Calculated properties

PBEsol gives the band of the antisymmetric C-H stretch of CH3 bonded to Si (the lower in wavenumber of 2 such; one mode per cell) at the reacting site after the step SiMe3(NMe2) → SiMe3* + NMe2* on pristine β-Si₃N₄(0001) (1.5 nm² cell) (remark: not checked against measurements; the product may have lower forms) an IR intensity per cell with the field normal to the surface of 3.0 km/mol. DD-PBE0 on HSE06 geometries gives the C–Ca complex (C_O–Ca_Hf) in m-HfO₂ (charge 0, spin 1, on the O site with 3 Hf at a mean 2.08 Å, about C1 symmetry, nucleus: Ca with 6 O at 2.16 to 2.36 Å and 1 C at 2.42 Å, part of the defect, 2.42 Å from the atom with the most spin) (remark: the isotropic part lacks core polarization) an isotropic ⁴³Ca hyperfine coupling a of 0.22 MHz and an anisotropic ⁴³Ca hyperfine constant b (A∥ = a + 2b) of -1.17 MHz. LAK on r2SCAN geometries gives an O atom (bonded to 1 Ga and 2 Zn; 3.18 Å from the defect) at an O vacancy with one H 3.8 Å away (charge -1; as H on metal; the missing O was bonded to 3 Ga; the metals nearest to the vacant site are Ga at 1.4 Å, In at 2.1 Å, Zn at 2.4 Å, Ga at 3.3 Å and Ga at 3.4 Å) in a-In–Ga–Zn–O with cation ratio In:Ga:Zn = 1:3:2 (remark: such values missed their lab check; a learned potential made the glass; metals trap two of the electrons, and in HSE06 such forms are almost never as stable as charge +1) an oxygen-17 quadrupolar coupling C_Q of 5.44 MHz. HSE06 predicts that the Al–F complex (Al_Ge–Fᵢ) in diamond-cubic Ge (space group #227) (in its lowest form at each charge) has a defect level E(0/-2) − Ev, hydrostatic strain with ΔV/V₀ = -1.5% of 0.569 eV, a defect level E(0/-2) − Ev, hydrostatic strain with ΔV/V₀ = +1.5% of 0.619 eV, an ε(0/-2) − E_VBM for the lowest-energy orientation under [110] uniaxial stress at -1% strain of 0.521 eV and an ε(0/-2) − E_VBM for the lowest-energy orientation under [110] uniaxial stress at +1% strain of 0.566 eV. r2SCAN with semicore states predicts that an O atom (bonded to 3 In and 1 Zn at 2.06 to 2.22 Å) in amorphous indium-zinc oxide (1:1 In:Zn) (defect-free, quenched sample 6) (remark: such values missed their lab check; a learned potential made the glass) has an oxygen-17 quadrupolar coupling C_Q of -1.57 MHz. r2SCAN gives polar orthorhombic (Pca21) Hf0.5Zr0.5O2 with N on 3.12% of the anion sites and compensating vacancies on 1.56% of the O sites ((111) film at -2% biaxial strain, one quasi-random Hf16Zr16O61N2 cell, single domain, axis 1 the long one and 3 along the polarization as counted from fluorite) (remark: not checked against measurements) an elastic constant C11 of 415 GPa, an elastic constant C22 of 413 GPa, an elastic constant C33 of 416 GPa, an elastic constant C23 of 145 GPa, an elastic constant C13 of 134 GPa and an elastic constant C12 of 172 GPa. LAK on r2SCAN geometries gives an O atom (bonded to 3 In; 2.15 Å from the defect) at interstitial H (charge -1; as a hydroxyl; nearest metals In at 2.6 Å, In at 2.7 Å, In at 2.8 Å, Zn at 3.2 Å and In at 3.2 Å) in a-In–Ga–Zn–O with cation ratio In:Ga:Zn = 4:1:1 (remark: such values missed their lab check; a learned potential made the glass; it may ionize in a larger cell; metals trap two of the electrons, and in HSE06 such forms are almost never as stable as charge +1) an oxygen-17 quadrupolar coupling C_Q of 2.84 MHz. harmonic transition-state theory on RPBE//rev-vdW-DF2 gives the dissociation of adsorbed MoCl₄ into adsorbed MoCl₃ and Cl on NH-precovered Mo(110) (10.7 NH per nm²) (1.12 nm² cell) (remark: may be too fast, as any rise to the separated fragments isn't counted) a log10(reaction probability per collision from the gas) at 300 °C, site blocking by the layer ignored of -0.4. rev-vdW-DF2 predicts that SiCH₃* scission to CH₃* + Si* over Ni-terminated δ-phase Ni₂Si (100) (lattice axes b < a < c) carrying 2.9 preadsorbed PF₃ per nm² (1.05 nm² cell) (remark: this method missed its lab check on clean surfaces' barriers) has a forward barrier Ea,fwd, referenced to the adsorbed reactant of 1.19 eV, an Ea,rev (from separately adsorbed products) of 0.82 eV and a transition-state energy relative to that on the clean surface, both referenced to the gas phase of 0.30 eV. PBEsol ΔSCF on r2SCAN+rVV10 geometries predicts that an O atom (in C3H7O2V; bonded to V) of the adsorbed product of the step O-H* + O-VO(OiPr)2* → (O)2VO(OiPr)* + iPrOH (earlier: VO(OiPr)3 binds at O-H and loses OiPr as iPrOH) on amorphous SiO2 with 4.1 OH per nm² (coverage 0.69 per nm²) (remark: not checked against measurements; one small patch, and a learned potential made the glass; the surface is metastable, as it has a lower form; the product may have lower forms) has a core-level O 1s binding-energy shift (relative to O bonded to V in gaseous VO(OiPr)3) of 0.72 eV. r2SCAN+rVV10 + harmonic transition-state theory on rescaled r2SCAN geometries and vibrations predicts that Brᵢ diffusion in hexagonal tungsten carbide WC (space group #187) (at rest Br takes a site of C and pushes that atom out, in the fastest direction, within the (001) plane, under 1 bar of Br2, as if the solution stayed dilute and no compound formed) (remark: not checked against measurements; the small cell strains the interstitial, raising its energy; the small cell strains the saddle, raising its energy; one saddle of the network is mostly a move of host atoms, with an assumed prefactor; a lower path may have been missed) has a log₁₀ of the permeability Φ (atoms m⁻¹ s⁻¹) at 100 °C of -214.5, a log₁₀ of the permeability Φ (atoms m⁻¹ s⁻¹) at 400 °C of -111.3 and a log₁₀ of the permeability Φ (atoms m⁻¹ s⁻¹) at 800 °C of -63.3. binary-encounter-Bethe (BEB) theory on G0W0 levels//ωB97X-D3(BJ) predicts that gaseous BCl2(OH) (name: dichloro(hydroxy)borane) (remark: not checked against measurements) has a total electron impact ionisation cross-section at 100 eV of 9.71 Å², a total electron impact ionisation cross-section at 200 eV of 7.74 Å², a total electron impact ionisation cross-section at 500 eV of 4.55 Å² and a total electron impact ionisation cross-section at 1000 eV of 2.76 Å². r2SCAN+rVV10 predicts that In/La co-substituted wurtzite AlN with cation-site fractions of 16.7% In and 16.7% La (stress-free, one quasi-random Al32In8La8N48 cell) has a mean Born effective charge of aluminum at right angles to the c axis of 2.62 e, an average Born effective charge of Al along the c axis of 2.74 e, a mean Born effective charge of indium at right angles to the c axis of 2.72 e, an average Born effective charge of In along the c axis of 2.92 e, a mean Born effective charge of lanthanum at right angles to the c axis of 3.82 e and an average Born effective charge of La along the c axis of 3.86 e. PBEsol + Kubo-Greenwood predicts that randomly placed Ir atoms on Cu sites in Cu (space group Fm-3m) (12.0 per 100 lattice sites, atoms at rest, averaged over directions) has a residual electrical resistivity of 69.4 μΩ-cm and a ρ_res/c (c = defect concentration) of 5.8 μΩ cm per % of sites. LAK on r2SCAN geometries predicts that an O atom (bonded to 3 Ga; 3.08 Å from the defect) at an O vacancy holding one H (charge -1; as H on metal; the missing O was bonded to 4 Ga; nearest metals Ga at 1.4 Å, Ga at 1.8 Å, Ga at 2.3 Å, Ga at 2.5 Å and Ga at 3.3 Å) in amorphous indium-gallium oxide (1:5 In:Ga) (remark: such values missed their lab check; a learned potential made the glass; it may ionize in a larger cell; metals trap two of the electrons, and in HSE06 such forms are almost never as stable as charge +1) has an oxygen-17 quadrupolar coupling C_Q of 4.92 MHz. r2SCAN predicts that the bound Br–vacancy pair, with the vacancy on the Si site, in cubic molybdenum silicide Mo₃Si (space group #223) (remark: not checked against measurements; the small cell strains the interstitial, raising its energy) has a log10 of the vacancy-to-host-atom ratio at which half of the bromine is trapped at 100 °C of -111.8, a log10 of the vacancy-to-host-atom ratio at which half of the bromine is trapped at 400 °C of -62.4 and a log10 of the vacancy-to-host-atom ratio at which half of the bromine is trapped at 800 °C of -39.4. r2SCAN gives As at the Al position in α-Al₂O₃ (net spin 0 μB at charge 0 and 1 μB at charge -1) (remark: such values missed their lab check) a reorganisation energy λ for q = 0, starting at the q = -1 equilibrium geometry of 1.96 eV, a Huang–Rhys factor S for relaxation in charge state 0 from the geometry of charge state -1 of 58, an accepting-mode phonon energy ħΩ for charge state 0, along the 0/-1 configuration coordinate of 29 meV, a reorganisation energy λ for q = -1, starting at the q = 0 equilibrium geometry of 2.36 eV, a Huang–Rhys factor S for relaxation in charge state -1 from the geometry of charge state 0 of 79 and an accepting-mode phonon energy ħΩ for charge state -1, along the 0/-1 configuration coordinate of 26 meV. HSE06 (partly with r2SCAN force constants) + T-matrix and Boltzmann transport gives Ti at the Zn position in rhombohedral zinc indium gallium oxide ZnInGaO₄ (space group #160) (ordered model, charge +2, no free-carrier scattering, 1e20 defects/cm³) (remark: the same calculation in r2SCAN missed its lab check on dopants that give free carriers; the defect's scattering is probably a little low; the real, disordered material conducts heat much less well) an average rate of phonon scattering by defects at 0.5 THz from bond-stiffness changes alone of 0.013 ns⁻¹ and an average rate of phonon scattering by defects at 1 THz from bond-stiffness changes alone of 0.30 ns⁻¹. HSE06-D3//r2SCAN+rVV10 gives CO on zinc-blende ZnS(110) covered by one H₂S per top-layer Zn, one third dissociated to SH + H (coverage 0.82 per nm², intact) (remark: not checked against measurements; the surface is metastable, as it has a lower form) an adsorption energy E_ads (negative = exothermic) of -0.22 eV. HSE06 predicts that Re on Ga's site in β-Ga2O3 (space group C2/m) (charge +3, spin 1/2, on the Ga site with 6 O at a mean 2.00 Å, about Cs symmetry, nucleus: O with 3 Ga at 1.94 to 2.15 Å and 1 Re at 2.02 Å, 2.02 Å from the atom with the most spin, mean of 2 alike) has an oxygen-17 hyperfine interaction tensor eigenvalue closest to zero of 4.34 MHz, a ¹⁷O A-tensor eigenvalue of intermediate magnitude of 5.18 MHz, a principal component of A(¹⁷O) with the largest absolute value of -13.4 MHz and a core contribution to the ¹⁷O Fermi contact term of 3.33 MHz. r2SCAN on r2SCAN+rVV10 geometries predicts that an N atom (in C6H19AlN3; bonded to 2 C and Al) of reacted Al(NMe2)3 (turned into C6H19AlN3 (with H from the slab, on O)) on (2×1)-reconstructed Si(100) surface with one Si–OH and one Si–H per dimer, all Si–OH on the same side of the row (coverage 0.85 per nm²) (remark: the surface is metastable, as it has a lower form; other products may be lower) has a ground-state Bader charge of N of -1.50 e, a final-state partial charge on N from Bader analysis, including the charge of the core hole of -1.28 e and a screening electrons gained by the adsorbate with the core hole (Bader count, which overstates charge transfer) of 0.09. harmonic transition-state theory on rev-vdW-DF2 predicts that the reaction N2O* → N2* + O* on Ru(0001) precovered with 1.3 PhEt per nm² (1.59 nm² cell, PhEt: ethylbenzene) (remark: this method missed its lab check on clean surfaces' barriers) has a base-10 logarithm of the forward reaction rate constant in s⁻¹ at 200 °C of 11.8, a base-10 logarithm of the forward reaction rate constant in s⁻¹ at 300 °C of 12.1, a base-10 logarithm of the forward reaction rate constant in s⁻¹ at 400 °C of 12.3, a log10 of the backward rate constant in site⁻¹ s⁻¹ at 300 °C and unit coverages of -11.7 and a log10(reaction probability per collision from the gas) at 300 °C, site blocking by the layer ignored of 0.0. HSE06 gives near-interface V_N, Si₃N₄ on the polar faces of Al₀.₂₅Ga₀.₇₅N (1.5 Å into the amorphous Si3N4 from interface 1, the metal face, (0001), of Al0.25Ga0.75N against Si3N4, total charge +1, reaction: the N vacancy + H2 → 2 H on its cations) (remark: one path at one site in one model; the bonds that change differ from those named; not checked against measurements) a forward energy barrier of 0.67 eV, an activation energy of the reverse reaction of 1.01 eV and an energy change of the reaction (products minus reactants) of -0.35 eV. HSE06 predicts that Mg on Al's site next to Si on Al's site in wurtzite AlN (space group P63mc) (charge +1, spin 1/2, about C1 symmetry, nucleus: Mg with 4 N at 1.98 to 2.24 Å, part of the defect, 2.24 Å from the atom with the most spin) (remark: the isotropic part lacks core polarization) has a smallest-magnitude principal value of the ²⁵Mg hyperfine tensor of 5.25 MHz, a ²⁵Mg principal hyperfine coupling constant of intermediate magnitude of 10.7 MHz and a principal value of A(²⁵Mg) with the greatest magnitude of 10.7 MHz.